Relaxed structures from a DFT study of Si on Al's site at the perfect basal screw dislocation in AlN (P63mc)

They can include metastable forms and reference structures, such as a clean host or a free molecule. Learned potentials proposed many of the starting structures, and made any amorphous part.

The defect in the dipole's cell (Al287N288Si, net moment 0.9 μB), relaxed in r2SCAN:
576
Lattice="16.2484 -14.9327 1.5532 16.1962 14.9327 -1.5536 0 0 12.4276" pbc="T T T"
N 22.729 7.169 -0.658
Al 10.131 7.761 -0.594
Al 20.936 7.766 -0.48
N 20.94 9.664 -0.458
N 20.934 4.703 -0.375
Al 11.943 5.283 -0.382
N 11.929 7.181 -0.434
N 17.328 7.183 -0.367
Al 15.534 7.767 -0.358
N 15.535 9.665 -0.36
Al 11.934 10.238 -0.444
Al 17.331 10.252 -0.356
N 15.539 4.693 -0.279
Al 17.331 5.286 -0.292
N 17.322 12.15 -0.289
Al 15.532 12.732 -0.261
N 11.928 2.194 -0.161
Al 20.908 2.805 -0.226
N 17.317 2.2 -0.12
Al 15.529 2.794 -0.13
N 15.559 -0.294 0.119
Al 17.344 0.302 0.094
N 20.954 -0.305 0.173
Al 11.958 0.292 0.16
Al 22.717 0.319 0.238
N 3.772 2.198 0.18
Al 29.068 2.784 0.18
N 17.351 -2.782 0.29
Al 15.558 -2.191 0.266
N 25.412 2.178 0.32
N 11.963 -2.796 0.358
Al 20.957 -2.202 0.382
N 10.199 -0.307 0.352
Al 10.176 -2.192 0.503
Al 7.443 2.789 0.518
N 10.165 -5.272 0.623
Al 22.756 -4.676 0.628
N 22.75 -2.776 0.597
N 7.439 4.687 0.583
Al 25.45 5.264 0.599
N 26.387 -5.27 0.937
Al 6.538 -4.676 0.929
N 9.214 7.173 0.944
Al 23.646 7.76 0.87
N 6.523 -2.776 0.958
Al 23.661 2.784 1.038
N 23.666 4.68 0.968
Al 9.224 5.272 0.956
Al 26.397 -2.202 1.066
N 20.024 7.185 1.09
Al 12.837 7.764 1.127
N 12.84 9.66 1.115
Al 20.029 10.251 1.113
N 28.191 -2.792 1.197
Al 4.734 -2.201 1.171
N 26.426 -0.318 1.226
N 9.178 2.189 1.238
N 12.848 4.691 1.197
Al 20.024 5.291 1.179
N 14.633 7.18 1.196
Al 18.23 7.77 1.178
N 18.231 9.666 1.189
Al 14.635 10.246 1.197
Al 6.481 0.324 1.301
N 18.232 4.697 1.268
Al 14.64 5.282 1.259
N 14.634 12.143 1.276
Al 18.227 12.736 1.274
N 4.718 -0.304 1.372
N 31.761 -0.3 1.424
Al 28.163 0.292 1.41
N 14.627 2.199 1.44
N 19.998 2.199 1.368
Al 12.839 2.795 1.379
Al 18.217 2.798 1.41
Al 1.116 0.297 1.456
N 14.647 -12.747 1.658
Al 18.243 -12.136 1.695
N 12.874 -0.3 1.729
N 18.252 -0.294 1.671
Al 14.652 0.298 1.655
Al 20.036 0.308 1.68
N 28.152 2.184 1.706
N 18.254 -10.239 1.839
Al 14.666 -9.652 1.847
N 14.66 -2.786 1.835
Al 18.254 -2.193 1.834
Al 4.682 2.806 1.776
N 12.873 -10.263 1.902
Al 20.047 -9.641 1.927
N 14.656 -7.759 1.914
Al 18.253 -7.161 1.93
N 18.256 -5.267 1.92
Al 14.659 -4.68 1.916
N 20.046 -2.785 1.936
Al 12.867 -2.195 1.883
Al 9.222 0.275 1.899
N 6.434 2.176 1.936
Al 26.371 2.795 1.888
N 20.046 -7.748 2.017
Al 12.864 -7.163 1.986
N 12.867 -5.274 1.998
Al 20.052 -4.681 1.995
N 23.732 -0.299 1.95
N 9.239 -2.78 2.101
N 26.383 4.678 2.106
Al 6.504 5.27 2.125
N 9.245 -7.769 2.165
Al 23.667 -7.172 2.238
N 23.676 -5.269 2.206
Al 9.249 -4.679 2.193
Al 23.677 -2.193 2.167
N 22.729 7.169 2.448
N 7.457 -5.27 2.458
Al 25.468 -4.686 2.477
Al 7.456 -2.189 2.5
Al 22.729 5.269 2.534
Al 10.131 7.761 2.513
N 25.462 -2.785 2.57
N 10.157 4.686 2.556
Al 20.935 7.766 2.626
N 20.939 9.664 2.649
N 3.82 -2.785 2.724
N 7.5 -0.295 2.708
N 22.659 2.176 2.719
N 20.931 4.705 2.732
Al 11.943 5.283 2.724
N 11.93 7.181 2.673
N 17.328 7.182 2.74
Al 15.534 7.767 2.749
N 15.535 9.663 2.749
Al 11.933 10.239 2.663
Al 29.091 -2.206 2.786
Al 25.438 0.27 2.789
Al 10.152 2.798 2.78
N 15.539 4.692 2.828
Al 17.331 5.286 2.814
Al 17.33 10.252 2.751
N 17.324 12.149 2.82
Al 15.533 12.735 2.845
N 29.097 -0.306 2.924
N 11.928 2.194 2.946
Al 20.904 2.807 2.881
N 2.018 -0.297 2.984
Al 3.805 0.308 2.972
Al 30.874 0.295 3.007
N 17.317 2.2 2.987
Al 15.529 2.794 2.976
N 17.337 -12.739 3.222
Al 15.555 -12.141 3.237
N 15.559 -0.294 3.226
Al 17.345 0.302 3.199
N 20.943 -0.304 3.285
Al 11.958 0.291 3.267
N 3.77 2.198 3.286
Al 29.063 2.793 3.282
N 15.561 -10.247 3.384
Al 17.355 -9.647 3.399
N 17.352 -2.782 3.396
Al 15.559 -2.191 3.372
Al 22.701 0.326 3.35
N 25.404 2.181 3.425
N 20.954 -10.229 3.481
Al 11.969 -9.652 3.491
N 11.958 -7.759 3.544
N 17.351 -7.753 3.475
Al 15.558 -7.163 3.468
N 15.56 -5.27 3.469
Al 17.354 -4.677 3.465
N 11.963 -2.797 3.465
Al 20.954 -2.201 3.491
N 10.199 -0.308 3.459
Al 20.957 -7.167 3.588
N 20.962 -5.269 3.567
Al 11.96 -4.688 3.559
Al 10.176 -2.193 3.61
Al 7.443 2.789 3.625
Al 10.16 -7.172 3.704
N 10.165 -5.275 3.729
Al 22.755 -4.677 3.734
N 22.745 -2.778 3.706
N 7.438 4.686 3.69
Al 25.448 5.271 3.708
N 22.751 -7.762 3.766
N 26.386 -5.272 4.045
Al 6.537 -4.675 4.036
Al 23.645 7.762 3.977
N 6.522 -2.776 4.065
Al 23.663 2.789 4.14
N 23.664 4.685 4.076
Al 9.224 5.272 4.063
N 9.214 7.174 4.051
Al 26.397 -2.199 4.17
N 20.024 7.186 4.197
Al 12.837 7.765 4.233
N 12.84 9.661 4.223
Al 20.029 10.251 4.22
N 28.187 -2.797 4.312
Al 4.732 -2.201 4.278
N 26.427 -0.314 4.327
N 9.178 2.189 4.345
N 12.849 4.691 4.304
Al 20.023 5.292 4.285
N 14.632 7.181 4.304
Al 18.23 7.77 4.285
N 18.231 9.667 4.296
Al 14.634 10.247 4.302
Al 6.479 0.324 4.407
N 18.231 4.698 4.375
Al 14.64 5.282 4.367
N 14.632 12.145 4.383
Al 18.227 12.737 4.381
N 4.715 -0.303 4.478
N 31.774 -0.298 4.543
Al 28.18 0.286 4.51
N 14.627 2.198 4.547
N 19.995 2.201 4.477
Al 12.839 2.794 4.486
Al 18.215 2.799 4.517
Al 1.119 0.3 4.565
N 14.652 -12.741 4.77
Al 18.241 -12.136 4.801
N 12.874 -0.3 4.835
N 18.248 -0.294 4.78
Al 14.652 0.297 4.761
Al 20.029 0.31 4.789
N 28.154 2.185 4.819
N 18.253 -10.238 4.945
N 14.66 -2.787 4.942
Al 18.253 -2.193 4.942
Al 4.681 2.805 4.883
N 12.875 -10.249 5.016
Al 14.665 -9.65 4.955
Al 20.047 -9.641 5.034
N 14.658 -7.757 5.021
Al 18.252 -7.161 5.037
N 18.255 -5.267 5.028
Al 14.659 -4.681 5.022
N 20.044 -2.785 5.044
Al 12.867 -2.196 4.99
Al 9.221 0.274 5.005
N 6.434 2.176 5.043
Al 26.373 2.793 4.989
N 20.046 -7.748 5.124
Al 12.864 -7.167 5.092
N 12.867 -5.276 5.105
Al 20.051 -4.681 5.102
N 23.729 -0.298 5.058
N 9.239 -2.781 5.207
N 26.382 4.679 5.213
Al 6.503 5.27 5.232
N 9.244 -7.763 5.274
Al 23.667 -7.171 5.344
N 23.676 -5.267 5.313
Al 9.249 -4.68 5.299
Al 23.675 -2.192 5.272
N 7.456 -5.268 5.564
Al 25.468 -4.683 5.583
Al 7.456 -2.19 5.606
Al 22.728 5.271 5.64
N 22.729 7.171 5.556
Al 10.131 7.762 5.62
N 25.461 -2.781 5.68
N 10.156 4.686 5.663
Al 20.935 7.767 5.733
N 3.82 -2.785 5.832
N 7.5 -0.296 5.814
N 22.658 2.178 5.823
N 20.931 4.706 5.839
Al 11.942 5.282 5.83
N 11.929 7.18 5.779
N 17.328 7.184 5.847
N 20.939 9.665 5.756
Al 11.933 10.241 5.769
Al 29.09 -2.202 5.893
Al 25.439 0.272 5.883
Al 10.152 2.798 5.886
N 15.539 4.692 5.935
Al 17.331 5.287 5.922
Al 15.534 7.769 5.856
N 15.534 9.667 5.857
Al 17.33 10.253 5.858
N 17.32 12.152 5.928
Al 20.903 2.809 5.987
Al 15.53 12.736 5.951
N 2.017 -0.297 6.096
N 29.095 -0.303 6.065
Al 3.805 0.308 6.081
Al 30.874 0.299 6.114
N 11.928 2.193 6.053
N 17.317 2.201 6.095
Al 15.529 2.794 6.083
N 17.34 -12.736 6.33
Al 15.557 -12.139 6.341
N 15.558 -0.294 6.333
Al 17.343 0.302 6.308
N 20.941 -0.303 6.392
Al 11.957 0.291 6.373
N 3.771 2.199 6.394
Al 29.065 2.796 6.38
N 15.563 -10.245 6.493
Al 17.355 -9.646 6.506
N 17.351 -2.782 6.503
Al 15.558 -2.192 6.48
Al 22.7 0.329 6.454
N 25.405 2.18 6.533
N 20.953 -10.229 6.587
Al 11.969 -9.649 6.599
N 17.352 -7.753 6.582
Al 15.558 -7.163 6.575
N 15.56 -5.27 6.577
Al 17.353 -4.677 6.572
N 11.963 -2.798 6.572
Al 20.953 -2.2 6.598
N 10.199 -0.308 6.566
N 11.957 -7.756 6.653
Al 20.957 -7.166 6.695
N 20.962 -5.268 6.674
Al 11.96 -4.689 6.666
Al 10.176 -2.194 6.716
Al 7.442 2.789 6.731
Al 10.159 -7.17 6.812
N 10.165 -5.273 6.837
Al 22.755 -4.675 6.841
N 22.745 -2.776 6.815
N 7.438 4.687 6.796
Al 25.448 5.271 6.813
N 22.75 -7.761 6.873
Al 6.537 -4.675 7.143
Al 23.645 7.762 7.085
N 26.386 -5.267 7.153
N 6.523 -2.776 7.172
Al 23.662 2.79 7.242
N 23.664 4.685 7.182
Al 9.224 5.271 7.169
N 9.213 7.173 7.157
Al 26.395 -2.196 7.275
N 20.024 7.187 7.305
Al 12.838 7.761 7.338
N 12.841 9.657 7.327
Al 20.03 10.251 7.327
N 28.187 -2.789 7.425
Al 4.734 -2.201 7.385
N 26.423 -0.311 7.442
N 12.848 4.691 7.411
Al 20.024 5.293 7.393
N 14.633 7.18 7.41
Al 18.23 7.771 7.392
N 18.232 9.667 7.402
Al 14.632 10.25 7.409
Al 6.481 0.324 7.514
N 9.178 2.189 7.452
N 18.232 4.699 7.483
Al 14.64 5.282 7.473
N 14.622 12.158 7.491
Al 18.229 12.737 7.487
N 4.717 -0.304 7.585
Al 28.164 0.303 7.614
N 19.997 2.202 7.584
Al 12.839 2.795 7.592
Al 18.216 2.8 7.624
N 31.759 -0.295 7.661
Al 1.116 0.299 7.675
N 14.627 2.199 7.654
N 14.654 -12.737 7.878
Al 18.242 -12.136 7.908
N 12.873 -0.3 7.943
N 18.248 -0.294 7.888
Al 14.652 0.298 7.869
Al 20.029 0.311 7.897
N 28.155 2.187 7.922
N 14.659 -2.787 8.05
Al 18.252 -2.192 8.049
Al 4.682 2.806 7.989
N 12.875 -10.248 8.126
N 18.253 -10.238 8.053
Al 14.665 -9.649 8.062
Al 20.047 -9.641 8.141
N 14.658 -7.756 8.128
Al 18.252 -7.161 8.144
N 18.255 -5.267 8.135
Al 14.659 -4.681 8.13
Al 12.867 -2.196 8.097
Al 9.222 0.274 8.112
N 6.434 2.176 8.149
Al 26.371 2.794 8.089
N 20.046 -7.748 8.231
Al 12.863 -7.167 8.2
N 12.866 -5.277 8.213
Al 20.051 -4.68 8.209
N 20.044 -2.784 8.152
N 23.732 -0.299 8.167
N 9.239 -2.78 8.315
N 26.38 4.676 8.32
Al 6.504 5.27 8.339
N 9.245 -7.763 8.382
N 23.677 -5.264 8.42
Al 9.25 -4.68 8.406
Al 23.673 -2.19 8.38
Al 23.667 -7.17 8.451
N 7.456 -5.268 8.672
Al 25.468 -4.681 8.691
Al 7.456 -2.19 8.713
Al 22.731 5.27 8.748
N 22.73 7.17 8.664
Al 10.129 7.758 8.726
N 25.465 -2.77 8.793
N 10.157 4.687 8.77
Al 20.936 7.766 8.841
N 3.821 -2.785 8.939
N 7.5 -0.296 8.921
N 22.662 2.178 8.931
N 20.933 4.706 8.947
Al 11.943 5.283 8.938
N 11.929 7.182 8.886
N 20.94 9.664 8.863
Al 11.932 10.221 8.873
Al 29.079 -2.213 9.008
Al 25.436 0.279 8.986
Al 10.152 2.798 8.993
N 15.539 4.692 9.042
Al 17.331 5.287 9.029
N 17.328 7.184 8.954
Al 15.534 7.769 8.962
N 15.534 9.669 8.961
Al 17.332 10.252 8.965
N 17.323 12.15 9.033
Al 20.905 2.809 9.095
Al 15.536 12.734 9.059
N 2.022 -0.297 9.2
Al 3.808 0.308 9.186
Al 30.885 0.305 9.236
N 11.928 2.194 9.16
N 17.317 2.201 9.202
Al 15.529 2.794 9.191
N 29.045 -0.261 9.252
N 17.34 -12.737 9.438
Al 15.56 -12.138 9.445
N 15.558 -0.294 9.44
Al 17.343 0.303 9.415
N 20.946 -0.303 9.5
Al 11.958 0.291 9.48
N 3.772 2.199 9.501
Al 29.073 2.782 9.472
N 15.561 -10.245 9.602
Al 17.355 -9.646 9.614
N 17.35 -2.782 9.611
Al 15.558 -2.191 9.586
Al 22.702 0.331 9.557
N 25.411 2.165 9.641
N 20.954 -10.228 9.694
Al 11.968 -9.654 9.707
N 17.351 -7.753 9.69
Al 15.557 -7.164 9.682
N 15.559 -5.271 9.685
Al 17.353 -4.677 9.679
N 11.963 -2.797 9.679
Al 20.954 -2.201 9.705
N 10.199 -0.307 9.673
N 11.958 -7.761 9.763
Al 20.957 -7.166 9.802
N 20.962 -5.268 9.78
Al 11.96 -4.688 9.773
Al 10.176 -2.193 9.823
Al 7.443 2.789 9.838
Al 10.16 -7.171 9.92
N 10.165 -5.274 9.944
Al 22.755 -4.675 9.949
N 22.746 -2.775 9.922
N 7.438 4.687 9.903
Al 25.452 5.267 9.92
N 22.751 -7.761 9.979
Al 23.646 7.761 10.192
N 26.384 -5.274 10.258
Al 6.538 -4.675 10.25
N 6.523 -2.776 10.279
N 23.669 4.681 10.291
Al 9.224 5.271 10.277
N 9.214 7.173 10.265
Al 26.409 -2.212 10.384
Al 23.66 2.786 10.356
N 20.024 7.186 10.412
Al 12.838 7.762 10.448
N 12.841 9.659 10.436
Al 20.03 10.25 10.434
N 28.184 -2.816 10.52
Al 4.734 -2.201 10.492
N 12.849 4.692 10.518
Al 20.024 5.292 10.5
N 14.633 7.181 10.516
Al 18.231 7.77 10.499
N 18.232 9.666 10.509
Al 14.634 10.246 10.517
N 26.533 -0.283 10.573
Al 6.481 0.324 10.621
N 9.178 2.189 10.559
N 18.232 4.698 10.589
Al 14.64 5.282 10.58
N 14.626 12.152 10.595
Al 18.229 12.736 10.595
N 4.717 -0.304 10.692
Si 28.182 0.29 10.732
N 19.998 2.201 10.691
Al 12.839 2.795 10.699
Al 18.217 2.799 10.731
N 31.779 -0.299 10.758
Al 1.127 0.299 10.78
N 14.627 2.199 10.761
N 14.657 -12.74 10.985
Al 18.243 -12.135 11.015
N 12.874 -0.3 11.05
N 18.25 -0.294 10.994
Al 14.652 0.298 10.976
Al 20.032 0.31 11.004
N 28.157 2.076 11.005
Al 4.683 2.806 11.097
N 12.869 -10.27 11.24
N 18.254 -10.238 11.159
Al 14.664 -9.654 11.171
Al 20.047 -9.641 11.248
N 14.655 -7.761 11.235
N 18.255 -5.267 11.242
Al 14.659 -4.68 11.237
N 14.659 -2.786 11.156
Al 12.867 -2.195 11.204
Al 18.253 -2.193 11.156
Al 9.222 0.275 11.219
Al 26.361 2.777 11.199
N 20.046 -7.748 11.338
Al 12.863 -7.163 11.306
Al 18.253 -7.161 11.251
N 12.867 -5.275 11.32
Al 20.051 -4.681 11.316
N 20.044 -2.785 11.258
N 23.777 -0.299 11.265
N 6.435 2.176 11.257
N 9.239 -2.78 11.422
N 26.395 4.656 11.421
Al 6.504 5.27 11.446
N 9.246 -7.768 11.491
N 23.678 -5.265 11.527
Al 9.25 -4.679 11.513
Al 23.684 -2.195 11.484
Al 23.667 -7.171 11.558
N 7.457 -5.269 11.779
Al 25.47 -4.685 11.796
Al 7.456 -2.189 11.821
N 25.471 -2.776 11.886
N 10.157 4.686 11.877
Al 22.73 5.27 11.855
N 3.821 -2.786 12.045
N 7.5 -0.296 12.029
N 22.665 2.169 12.037
Al 29.081 -2.23 12.089
Al 25.449 0.281 12.133
Al 10.152 2.798 12.1
N 29.044 -0.287 12.168
N 2.023 -0.298 12.308
Al 3.809 0.308 12.295
Al 30.881 0.296 12.314
N 17.341 -12.737 12.544
Al 15.561 -12.137 12.555
N 15.564 -10.247 12.708
Al 17.357 -9.646 12.72
N 20.954 -10.228 12.801
Al 11.97 -9.643 12.812
N 17.351 -7.753 12.796
Al 15.557 -7.164 12.789
N 15.559 -5.271 12.791
Al 17.353 -4.678 12.786
N 11.957 -7.756 12.867
Al 20.957 -7.166 12.909
N 20.963 -5.268 12.887
Al 11.96 -4.686 12.88
Al 10.159 -7.167 13.027
N 22.751 -7.762 13.086
